Crystal; Space group; Case; Functional; Density of electronic states g(E) within roughly 0.2 eV on either side of the Fermi level [states/eV per atom]
orthorhombic Mg3RhGa2; Immm; -1% uniaxial strain along [100]; optB86b-vdW; 0.461